{"formula": "AlGa₅P₆", "sg": "Cm", "case": "+4.5% biaxial strain in the (001) plane, other dimensions held", "xc": "HSE06@PBE", "calculated minimum direct energy gap [eV]": 1.831}
{"formula": "ordered Sn₀.₅Si₀.₅O₂", "sg": "Pmn2₁", "xc": "GW (G0W0 from PBE)", "calculated minimum direct energy gap [eV]": 3.991}
{"formula": "ordered In₀.₂₅Ga₀.₇₅Te", "sg": "P3m1", "xc": "PBE0", "calculated minimum direct energy gap [eV]": 1.561}
{"formula": "InN₂Y", "sg": "R3̄m", "xc": "HSE06@PBE", "calculated minimum direct energy gap [eV]": 3.057}